| crystal | symmetry | case | functional | calculated band gap [eV] | measured |
|---|---|---|---|---|---|
| rhombohedral In2GaAl2As5 (11-20) surface | R3m, #160 | slab thickness = 8.3 Å | DFT-LDA | 1.10 | - |
| monoclinic AgInI4 | P2/m, #10 | - | HSE06 hybrid DFT | 1.35 | - |
| tetragonal ZrVSi (100) surface | P4/nmm, #129 | slab thickness = 9.2 Å | DFT-LDA | 0.00 | - |
| NaLiNb2O6 | R3 | - | DFT (PBEsol) | 3.13 | - |
| rhombohedral HfNbC2 (11-20) surface | R-3m, #166 | slab thickness = 9.7 Å | DFT (PBE) | 0.00 | - |
| zinc-blende GaSb | F-43m | (110) surface, 11.0 Å film | HSE06 hybrid DFT | 1.00 | bulk GaSb (zincblende, F-43m): band gap = 0.67 eV (300 K) |
| orthorhombic ordered Cs0.5K0.5Cl | Cmcm, #63 | - | HSE06@PBE | 5.88 | - |
| monoclinic Si | C2/m, #12 | - | HSE06@PBE | 0.78 | Si (cubic, Fd-3m): band gap = 1.11 eV |
| orthorhombic ordered Sc0.75In0.25N | Pmmm, #47 | - | HSE06 hybrid DFT | 1.61 | - |
| InBGa4Al6Sb12 | Cm | - | DFT (PBEsol) | 0.64 | - |
| HfZr3N4 | Pm-3m | - | DFT-LDA | 0.00 | - |
| SnGeSSe | - | sheet | GLLB-SC | 1.91 | - |
| Ga3PAs2 | Pmn21 | (100) surface, 4.0 Å film | DFT (PBEsol) | 1.60 | - |
| hexagonal ZrTi2 | P6/mmm, #191 | - | DFT (PBEsol) | 0.00 | - |
| orthorhombic TiNbO4 | Imm2, #44 | - | DFT (PBEsol) | 0.00 | - |
| tetragonal BaSrHfZrO6 | P4/nmm, #129 | - | HSE06@PBE | 5.27 | - |